1. BeB2C2 in Pnma: r2SCAN magnetic moment per atom 0.0 μB/atom
2. MoSI in P-1: HSE06 calculated bandgap energy 0.8 eV
3. Co$_2$O(PO$_4$) in C2/c, no. 15: r2SCAN+U maximum atomic magnetic moment μ$_{max}$ 2.93 μ_B, μ_0M_s 0.00 T, energy by which FM order is favored over the best competing order -112 meV per magnetic atom
4. ScBe$_2$C$_2$ in P$\bar{3}$m1, no. 164: r2SCAN contribution of carbon p states to the DOS at the Fermi energy 0.252 per eV per atom of any kind
5. W$_2$HI$_2$Br$_3$ in Ama2, no. 40: r2SCAN+U+rVV10 average volume per atom 32 Å³/atom
6. Ca$_2$Y$_2$Sb$_2$O in I4/mmm, no. 139: r2SCAN+rVV10 B$_0$ 72 GPa
7. Mn$_3$BiSb$_2$ in R$\bar{3}$m, no. 166: r2SCAN calculated density 7.47 g/cc, E$_{compound}$ − E$_{competing}$ phases 30 meV/atom, cohesive energy per atom 2.98 eV per atom, density of states at the Fermi level 0.36 per eV per atom
8. Fe$_3$Ir$_4$Al in P$\bar{3}$m1, no. 164, double counting: fixed, kelvin: 600: PBEsol+DMFT at 600 K with a fixed double counting proportion of states on the magnetic ions at the poorer edge of the DMFT band gap, defined as 0 if the gap is absent or set by a broad band 0.0 %
9. spinel LiCrGeO$_4$ in Imma, no. 74: r2SCAN formation energy -2.2 eV per atom
10. MoBe$_3$ in R$\bar{3}$m, no. 166: PBE modulus of rigidity (G) 124 GPa, Young's modulus of elasticity 297 GPa
11. Mn$_2$Rh$_4$AlGe in P4/mmm, no. 123: r2SCAN average volume per atom 14 Å³/atom
12. BaLaNiO$_4$ in I4mm, no. 107: r2SCAN calculated bandgap energy 0.0 eV